crystal; symmetry; case; method; remark; result
SiC; F-43m; Na occupying an interstitial site at a (111) extrinsic fault, defect charge of +1; r²SCAN; not checked against measurements; energy of segregation from the guest's lower-energy side of the polar fault to its preferred site within or next to the fault (negative when bound) -1.291 eV
Ru; P63/mmc; In substituting for Ru at the (10-12) coherent twin boundary; PBEsol on r²SCAN geometries; "not checked against measurements; the reference site may not be converged"; "segregation energy E_seg at the fault-plane site with the smaller atomic volume, negative if segregation is favourable 0.070 eV; ΔE_seg (most favorable site near the fault, negative = segregation favored) -0.615 eV"
Mo; Im-3m; W substituting for Mo at the unstable stacking fault for 1/2[1-11] slip on (110); RPBE on r²SCAN geometries; not checked against measurements; "segregation energy at the site closest to the fault plane (negative = bound) 0.047 eV; ΔE_seg (most favorable site near the fault, negative = segregation favored) 0.003 eV"
GaN; F-43m; Sn substituting for Ga at an intrinsic stacking fault (ISF) on (111), defect charge of +1; HSE06 on r²SCAN geometries; not checked against measurements; "dopant segregation energy at the site closest to the fault plane, taken from the side of the polar fault with the lower dopant energy, negative values meaning segregation is favored 0.076 eV; dopant segregation energy at the most favorable site near the fault, taken from the side of the polar fault with the lower dopant energy, negative values meaning segregation is favored -0.010 eV"
GaSb; F-43m; Al on Ga's site at the antiphase boundary on (110), charge 0; r²SCAN (VASP); not checked against measurements; "segregation energy at the site closest to the fault plane (negative = bound) 0.143 eV; ΔE_seg (most favorable site near the fault, negative = segregation favored) 0.004 eV"
RuAl; Pm-3m; Nb substituting for Ru at the (112) antiphase boundary, fault vector 1/2[11-1], slid laterally off the ideal configuration; PBEsol on r²SCAN geometries; not checked against measurements; segregation energy at the site closest to the fault plane (negative = bound) -1.011 eV
Si; P63/mmc; Si-site Tl substitution at the I3 (T2) fault lying in the (0001) plane, defect charge of -1; r²SCAN (VASP); not checked against measurements; segregation energy at the site closest to the fault plane (negative = bound) 0.016 eV
Cu; Fm-3m; palladium at a substitutional copper site at the extrinsic stacking fault on the (111) plane; r²SCAN; not checked against measurements; "segregation energy at the site closest to the fault plane (negative = bound) 0.008 eV; ΔE_seg (most favorable site near the fault, negative = segregation favored) 0.003 eV"